First-principles data

DD-PBE0 on HSE06 geometries gives Au substituting for Si in 3C-silicon carbide (3C polytype, charge -2, spin 1/2, about Cs symmetry, nucleus: C with 3 Si at 1.82 to 1.84 Å and 1 Au at 2.14 Å, with the most spin) an A_iso(¹³C) of 31.0 MHz, a b(¹³C) (where A∥ = a + 2b) of 27.2 MHz and a spin-up minus spin-down electron count in the atom's Voronoi cell of 0.282 electrons.
DD-PBE0 on HSE06 geometries predicts that the complex formed by a native C interstitial and a substitutional B dopant in cubic diamond (carbon) (charge 0, spin 1/2, about Cs symmetry, nucleus: C with 2 C at 1.25 to 1.35 Å and 1 B at 1.54 Å, part of the defect and with the most spin) has an A_iso(¹³C) of 85.4 MHz, a b(¹³C) (where A∥ = a + 2b) of 77.6 MHz and a spin-up minus spin-down electron count in the atom's Voronoi cell of 0.646 electrons.